Computed values

Within ωB97M-V/SMD//B3LYP-D4, the second transition state for cleavage of the Y–O bond in the Y₂O₃ cluster model YCl₂(H₂O)-OY(OH)₂(H₂O) by HF₂⁻ in water (3 further explicit waters, etchant at 1 mol/L, a path on which the metal first binds the new group; at this point: Y-F forms) is found to have a WBI(Y–F, forming) of 0.10.